Simulation summary

crystal, space group, case, functional, result
rhombohedral MgGe(BO3)2, "R-3, no. 148", "neutral O monovacancy (V(O)), μ_O at the O-rich limit", r²SCAN, formation energy 6.00 eV
rhombohedral MgHfGe3O9, "R-3, no. 148", "neutral O monovacancy (V(O)), μ_O at the O-rich limit", r²SCAN, formation energy 5.32 eV
monoclinic ScBO3, "C2/c, no. 15", -, HSE06, magnetic moment 0.00 μB per atom
(110) L10 FePd surface, -, -, r²SCAN, work function 4.50 eV
CoNi3Ge4, Pm, -, r²SCAN, shear modulus 76 GPa; Young's modulus 195 GPa
rhombohedral InHf2S4, "R-3m, no. 166", -, r²SCAN, magnetic moment 0.00 μB per atom
Mg8MoCd7AlSn15As32, P-4, -, HSE06, computed band gap 0.76 eV
(02-21) trigonal BaMgO2 surface, "P3_121, no. 152", -, r²SCAN, surface energy 1.10 J/m²
BaSrCa3V3O13, P-3, -, r2SCAN+U, volume 14.7 Å³ per atom
cubic ScV2O4, "Fd-3m, no. 227", -, "r2SCAN, with faces that a learned potential relaxed and DFT didn't", "formation energy of a 5 nm particle, from slabs that a learned potential relaxed and DFT didn't -2.819 eV per atom"
(100) tetragonal GaVO4 surface, "I-4, no. 82", "on: cation, u: V 4", r2SCAN+U with 4 eV on V, adsorption energy of NH3 on a metal or metalloid ion -1.84 eV
tetragonal Y5Ni2IF, "I4/mcm, no. 140", -, r²SCAN, volume 23.4 Å³ per atom
triclinic NbSbO5, "P-1, no. 2", -, HSE06, computed least direct gap 4.27 eV; computed band gap with spin-orbit coupling 4.13 eV
monoclinic Ag2PbO2, "C2/c, no. 15", -, DD-r2SCANH with spin-orbit coupling, computed band gap 2.42 eV
orthorhombic NbO(AsO4), "P2_12_12_1, no. 19", -, HSE06, computed band gap 4.30 eV
tetragonal AgCuZnSiS4, "I-4, no. 82", -, HSE06, magnetic moment 0.00 μB per atom
triclinic Ag16In16PSe15S15At, "P1, no. 1", -, r²SCAN, Debye mean of the sound speeds 1.80 km/s; highest sound speed in any direction 3.86 km/s; lowest sound speed in any direction 1.20 km/s; acoustic impedance of a polycrystal 19.4 MRayl; least lattice thermal conductivity at 300 K by Cahill's model 0.41 W/(m K)
trigonal YAlTeS2, "P-3m1, no. 164", -, HSE06+D3, magnetic moment 0.00 μB per atom
monoclinic LaAsO3, "P2_1/c, no. 14", -, HSE06, computed least direct gap 5.00 eV; computed band gap with spin-orbit coupling 4.98 eV; density 5.72 g/cm³; energy above competing phases -28 meV/atom
hexagonal PdCu3, "P6_3/mmc, no. 194", -, r²SCAN, formation energy -0.09 eV per atom
sudburyite (PdSb), P63/mmc, (11-20) surface, r²SCAN, surface energy 0.78 J/m²
trigonal Ba4Ir9O27, "P-3m1, no. 164", -, r²SCAN, formation energy -1.32 eV per atom
(110) alpha-NiMoO4 surface, -, slab: large, the study of adsorption in HSE06 (starting from r2SCAN+rVV10's structures), adsorption energy of CO by HSE06 -0.33 eV
La2NiO4, Cmce, -, r2SCAN+U, magnetic moment 0.00 μB per atom
orthorhombic Ca3HfP2Se2, "Cmmm, no. 65", -, r2SCAN+rVV10, bulk modulus 70 GPa
rhombohedral PdAl2, "R3, no. 146", NSP calculation, r²SCAN, formation energy -0.66 eV per atom
trigonal Zr3C2As2, "P-3m1, no. 164", -, r²SCAN, bulk modulus 159 GPa
Li2ZnSiC2, I-42d, -, DD-r2SCANH with spin-orbit coupling, excess of the least direct gap over the band gap by DD-r2SCANH 0.00 eV
(11-21) hexagonal NiP surface, "P6_3/mmc, no. 194", NSP calculation, r²SCAN, surface energy 1.04 J/m²
tetragonal VF2, "I4/m, no. 87", -, r2SCAN+U, bulk modulus 45 GPa
Th2PaP4, I-42d, (310) surface, r²SCAN, surface energy 1.32 J/m²
MgAl2ZrN4, R-3m, -, r²SCAN, volume 11.2 Å³ per atom